At the r2SCAN on r2SCAN+rVV10 geometries level, a Si atom (in a molecule with no bond to the surface; bonded to 4 O) of intact adsorbed Si(OEt)4 on α-cristobalite SiO2(101) with 4.9 single silanols per nm² (coverage 0.61 per nm²) shows a ground-state partial charge on Si from Bader analysis of 3.20 e, a Bader atomic charge q(Si) in the core-hole final state, hole charge counted of 3.41 e and an extra electrons in the adsorbate's Bader volumes with the core hole relative to the ground state (overestimate of charge transfer) of 0.07.

At the rev-vdW-DF2 level, the elementary step Ti(cyclo[CCHCHCHCHCH])(C₆H₆)* → Ti(C₆H₆)* + cyclo[CCHCHCHCHCH]* over Al₃Ti(110) with Al termination shows a breaking Ti-C bond distance at the TS of 3.03 angstrom, an imaginary frequency of the transition state (magnitude, rigid slab) of 75 cm-1, a net QTAIM charge on the adsorbate in the transition state of -0.34 e and a zero-point energy correction to the forward activation energy of 0.00 eV.

At the scalar-relativistic PBE0 level, an isolated neutral Ca–W atom pair (zero of energy at infinitely separated atoms, lowest electronic state obtained) (remark: not checked against measurements) shows an interatomic potential at 0.7 Å of 621.8 eV, an interatomic potential at 0.8 Å of 370.1 eV and an interatomic potential at 0.9 Å of 225.9 eV.

According to r2SCAN+rVV10, a 3-atom W cluster on β-Si3N4(0001) with 6.0 Si-H and 6.0 NH per nm² (lowest form found, including any reaction with the surface) (remark: this method missed its lab check; it reacts with the surface, and a lower structure may well be missing) has a cluster binding energy per atom vs. separated adatoms on the surface (positive = bound) of 2.98 eV, an energy per atom above the bulk-metal reference of 3.38 eV and an average binding energy per atom of the supported cluster, free-atom reference (positive = bound) of 4.97 eV.